| compound | case | theory | remark | ¹⁷O quadrupolar coupling constant C_Q [MHz] |
|---|---|---|---|---|
| a-InGaZnO₄ model prepared by cooling at 270 K/ps | O atom (bonded to 2 In and 1 Ga at 1.80 to 2.14 Å), quenched structure 4, no defects | r2SCAN with semicore states | such values missed their lab check; a learned potential made the glass | 5.60 |